HSE06+D3 gives monoclinic Bi1 Br2 Sb1 Te2 (Pm, No. 6) a calculated smallest direct gap of 1.550 eV.